{"compound": "cubic perovskite barium metagermanate", "space_group": "Pm-3m, No. 221", "method": "PBEsol+D3(BJ)", "remark": "doubtful", "density of states within about 0.4 eV of the Fermi level [states/eV per atom]": 0.053}
{"compound": "TiNbCo2Pt2Al2", "space_group": "Pmmm, No. 47", "system": "2/2 superlattice", "method": "DFT (PBEsol)", "remark": "doubtful: the average over energy may be far from the value at the Fermi level itself, and can even change the other way", "density of states within about 0.4 eV of the Fermi level [states/eV per atom]": 0.977}
{"compound": "germanium(IV) selenide", "space_group": "P-3m1, No. 164", "method": "DFT (PBE)", "density of states within about 0.4 eV of the Fermi level [states/eV per atom]": 0.303}
{"compound": "HfMoN2", "space_group": "P-3m1", "method": "DFT (PBE)", "density of states within about 0.4 eV of the Fermi level [states/eV per atom]": 0.342}
{"compound": "hcp iridium", "method": "DFT (PBE)", "density of states within about 0.4 eV of the Fermi level [states/eV per atom]": 1.226}
{"compound": "PdPtGeSi", "space_group": "Pm, No. 6", "system": "1/1 superlattice", "method": "r2SCAN meta-GGA", "density of states within about 0.4 eV of the Fermi level [states/eV per atom]": 0.263}
{"compound": "Pt2NiPdGe4", "space_group": "P21, No. 4", "system": "2/2 superlattice", "method": "optB88-vdW", "density of states within about 0.4 eV of the Fermi level [states/eV per atom]": 0.364}
{"compound": "MoGeSi", "space_group": "I4mm, No. 107", "method": "DFT (PBEsol)", "density of states within about 0.4 eV of the Fermi level [states/eV per atom]": 0.179}
{"compound": "MoCrAlC", "space_group": "P63mc", "method": "DFT (PBE)", "density of states within about 0.4 eV of the Fermi level [states/eV per atom]": 0.736}
{"compound": "TaWSiGe", "space_group": "Pmm2, No. 25", "system": "1/1 superlattice", "method": "DFT (PBE)", "density of states within about 0.4 eV of the Fermi level [states/eV per atom]": 0.489}
{"compound": "ZrWSn2Se8", "space_group": "C2/m, No. 12", "method": "DFT-LDA", "density of states within about 0.4 eV of the Fermi level [states/eV per atom]": 0.445}
{"compound": "Pd2CoNiSi4", "space_group": "P4mm, No. 99", "system": "1/1 superlattice", "method": "optB88-vdW", "density of states within about 0.4 eV of the Fermi level [states/eV per atom]": 0.325}
{"compound": "RuOs", "space_group": "P-6m2, No. 187", "system": "3/3 superlattice", "method": "PW91", "density of states within about 0.4 eV of the Fermi level [states/eV per atom]": 0.758}
{"compound": "La6LuSc", "space_group": "Pmm2, No. 25", "system": "1/1 superlattice", "method": "r²SCAN+SOC", "density of states within about 0.4 eV of the Fermi level [states/eV per atom]": 1.555}
{"compound": "4H-Ag", "space_group": "P63/mmc", "method": "revPBE", "density of states within about 0.4 eV of the Fermi level [states/eV per atom]": 0.278}
{"compound": "Pt2NiPdSi4", "space_group": "Pm", "system": "1 + 1 superlattice", "method": "DFT (PBEsol)", "density of states within about 0.4 eV of the Fermi level [states/eV per atom]": 0.277}
{"compound": "TiNbRe2", "space_group": "C2/m, No. 12", "method": "r2SCAN meta-GGA", "density of states within about 0.4 eV of the Fermi level [states/eV per atom]": 0.583}
{"compound": "TiWAlC", "space_group": "P63mc, No. 186", "method": "r2SCAN meta-GGA", "density of states within about 0.4 eV of the Fermi level [states/eV per atom]": 0.400}
{"compound": "fcc elemental lead", "method": "LAK", "remark": "doubtful", "density of states within about 0.4 eV of the Fermi level [states/eV per atom]": 0.542}
{"compound": "LuAuGe", "space_group": "P63mc", "method": "rev-vdW-DF2", "density of states within about 0.4 eV of the Fermi level [states/eV per atom]": 0.174}
{"compound": "SrCoO2", "space_group": "P4/mmm, No. 123", "method": "WC", "density of states within about 0.4 eV of the Fermi level [states/eV per atom]": 0.628, "spin polarisation near the Fermi level [%]": -73.94, "largest spin moment on one atom [μB]": 1.772}
{"compound": "HfZrV4", "space_group": "F-43m", "system": "1 + 1 superlattice", "method": "SCAN", "density of states within about 0.4 eV of the Fermi level [states/eV per atom]": 1.942}
{"compound": "SbAlNAs", "space_group": "P3m1, No. 156", "method": "DFT (PBEsol)", "remark": "doubtful", "density of states within about 0.4 eV of the Fermi level [states/eV per atom]": 0.130}
{"compound": "ordered Ta0.5Nb0.5W2", "space_group": "Cmmm, No. 65", "system": "1/1 superlattice", "method": "vdW-DF-C09", "density of states within about 0.4 eV of the Fermi level [states/eV per atom]": 0.477}
{"compound": "ditungsten nitride", "space_group": "R-3m, No. 166", "method": "r²SCAN+rVV10", "density of states within about 0.4 eV of the Fermi level [states/eV per atom]": 0.530}
{"compound": "ordered Mo0.5W0.5SiC2", "space_group": "P3m1, No. 156", "system": "1/1 superlattice", "method": "DFT-LDA", "density of states within about 0.4 eV of the Fermi level [states/eV per atom]": 0.409}
{"compound": "Pb4GeCSn2", "space_group": "P-4m2", "system": "2 + 2 superlattice", "method": "DFT (PBEsol)", "remark": "doubtful: differences from other cells or methods may come from unequal k-meshes, smearings or other settings", "density of states within about 0.4 eV of the Fermi level [states/eV per atom]": 0.429}
{"compound": "Sn2Si2CGe3", "space_group": "Pmm2, No. 25", "method": "SCAN", "density of states within about 0.4 eV of the Fermi level [states/eV per atom]": 0.100}
{"compound": "Pd", "space_group": "Fm-3m", "method": "r²SCAN+rVV10", "remark": "doubtful", "density of states within about 0.4 eV of the Fermi level [states/eV per atom]": 1.576}
{"compound": "ordered Ta0.5Nb0.5SSe", "space_group": "P3m1, No. 156", "system": "2/2 superlattice", "method": "optB88-vdW", "remark": "doubtful", "density of states within about 0.4 eV of the Fermi level [states/eV per atom]": 0.676}
{"compound": "PtNiGe2", "space_group": "Pmn21, No. 31", "method": "r2SCAN meta-GGA", "density of states within about 0.4 eV of the Fermi level [states/eV per atom]": 0.288}
{"compound": "TaAsP", "space_group": "Pmmn, No. 59", "system": "2/2 superlattice", "method": "DFT (PBE)", "density of states within about 0.4 eV of the Fermi level [states/eV per atom]": 0.440}